Calculated properties

## otherwise H-covered Si(110), band of the Ge-Si stretch of SiH3 bonded to Ge (one mode per cell) at the reacting site after the step SiH4(g) → SiH3* + H* (at two bonded surface atoms (bare Ge and bare Ge)), 1.3 nm² cell
r²SCAN+rVV10 results
remark: the product may have lower forms
mean bond length ⟨r⟩ of the stretching bonds: 2.386 angstrom
Cartesian interatomic force constant along the bond: 8.1 eV/Å²

## the reaction 5 MoO2Br2(g) + 8 SiHCl3(g) + 18 H2(g) → Mo5Si3(s) + 5 SiBr2(g) + 24 HCl(g) + 10 H2O(g)
rev-vdW-DF2 results
remark: this method missed its lab check, putting depositions too far uphill
electronic energy change of the reaction, ΔE: 17.76 eV
ΔG_rxn (200 °C, each gas at 1 bar): 12.73 eV
ΔG_rxn (300 °C, each gas at 1 bar): 11.37 eV
ΔG_rxn (400 °C, each gas at 1 bar): 10.06 eV